Calculated properties

Li2SrSe2 in P-3m1, #164 by PBEsol+D3(BJ) -> calculated band gap E_g 2.78 eV
CaAlF6 in Fm-3m, -0.75% uniaxial strain along [111] by hybrid DFT (HSE06) -> calculated band gap E_g 0.00 eV